First-principles data

## TaHfSi in P4/nmm
HSE results
formation energy per atom: -0.7 eV/atom

## Cr2SrSb2 in P-3m1
PET-OMat-S (machine-learned potential) results
formation energy per atom: -0.1 eV/atom

## Ca2PSb2 in Immm
r2SCAN+SOC results
formation energy per atom: -0.8 eV/atom

## AuAlTe2 in I-42d
MACE-MPA-0 (machine-learned potential) results
formation energy per atom: -0.3 eV/atom

## Al5Ni4Pt in P4/mmm
r²SCAN results
formation energy per atom: -0.7 eV/atom

## GaNi2Pt in I-4m2
HSE results
remark: doubtful
formation energy per atom: -0.5 eV/atom

## In5GaP4As2 in P1
r²SCAN results
formation energy per atom: -0.4 eV/atom

## B3AlP3Sb in Cm
GGA-PBEsol results
formation energy per atom: -0.1 eV/atom

## InZnTiNb in P4mm
PET-OMat-S (machine-learned potential) results
formation energy per atom: -0.1 eV/atom

## AgCuSn2 in P4/mmm
r²SCAN results
formation energy per atom: 0.2 eV/atom

## MoCrSi4C6 in P3m1
r²SCAN results
formation energy per atom: 0.0 eV/atom

## Y2SrF8 in C2/m
vdW-DF-cx results
formation energy per atom: -4.3 eV/atom

## Au3Ni2Ti3 in P-62m
HSE results
formation energy per atom: -0.4 eV/atom

## GaInHf4 in C2/m
GGA-PBEsol results
formation energy per atom: -0.3 eV/atom

## FeHfS2 in P-31m
r²SCAN results
remark: not the ground state
formation energy per atom: -1.0 eV/atom

## VNi2AgS4 in P-42m
DFT-LDA results
remark: doubtful: it includes the strain energy of another functional's geometry
formation energy per atom: -0.6 eV/atom

## AuNb7 in P4/mmm
MACE-MPA-0 (machine-learned potential) results
formation energy per atom: -0.1 eV/atom

## Au2HfYGe2 in P-3m1
GGA-PBEsol results
formation energy per atom: -0.6 eV/atom

## Ta2MgC in P63/mmc
AM05+SOC results
remark: doubtful: it includes the strain energy of another functional's geometry
formation energy per atom: -0.3 eV/atom

## Rh6BaSi4 in P-6m2
HSE results
formation energy per atom: -1.0 eV/atom

## Ga2Zr2La in I4/mmm
LAK results
remark: doubtful: it includes the strain energy of another functional's geometry
formation energy per atom: -0.5 eV/atom

## Mn4Ce4SiGe3 in I4mm
HSE results
formation energy per atom: 0.1 eV/atom

## In2Rh3S2 shandite
PET-OMAD-S (machine-learned potential) results
formation energy per atom: -0.6 eV/atom

## FeLuO3 in R-3c
DFT-LDA results
remark: doubtful: it includes the strain energy of another functional's geometry
formation energy per atom: -2.5 eV/atom

## BeZn2CdTe4 in P-42m
PET-OMAD-S+D3(BJ) (machine-learned potential) results
formation energy per atom: -0.3 eV/atom

## MoVP2 in Pmc21
HSE results
formation energy per atom: -0.8 eV/atom

## RuKSe2 in R3m
r²SCAN results
formation energy per atom: -0.6 eV/atom

## Sn2CSi5 in Cmm2
DFT-LDA results
remark: doubtful: it includes the strain energy of another functional's geometry
formation energy per atom: 0.3 eV/atom

## WZrTa2C2 in P3m1
DFT-LDA results
remark: doubtful: it includes the strain energy of another functional's geometry
formation energy per atom: -0.5 eV/atom

## Al2Ga2As3Sb in Cmm2
r2SCAN+D3(BJ) results
remark: doubtful: it includes the strain energy of another functional's geometry
formation energy per atom: -0.4 eV/atom

## Al3RhRu2 in Cmmm
OFR2 results
formation energy per atom: -0.8 eV/atom

## InCoMn2 in F-43m
HSE results
remark: not the ground state
formation energy per atom: 0.0 eV/atom